DFT results

Measurements on BaSnO3 (cubic, Pm-3m) find a bulk modulus of 146 GPa (ceramic). At the PBEsol level, BaSnO3 (space group R-3) shows a bulk modulus of 101 GPa.